DFT results

Compound & Symmetry & Method & Result \\
\hline
sodium hafnate (Na$_{2}$HfO$_{3}$) & C2/m & DFT (r2SCAN) & density 6.17 g/cm³; cohesive energy 5.69 eV/atom \\
Rb$_{3}$InAs$_{2}$ & Ibam & r2SCAN+rVV10 & density 4.00 g/cm³; energy above competing phases -15 meV/atom; cohesive energy 2.46 eV/atom \\
Cs$_{2}$HgGeTe$_{4}$ & I$\bar{4}$2m & vdW-DF3-opt2 & density 5.81 g/cm³; energy above competing phases 10 meV/atom \\
Nd$_{5}$Sb$_{4}$Te & I4/m & r2SCAN+rVV10 & density 6.88 g/cm³; energy above competing phases 1 meV/atom; states at Fermi level 0.22 per eV per atom \\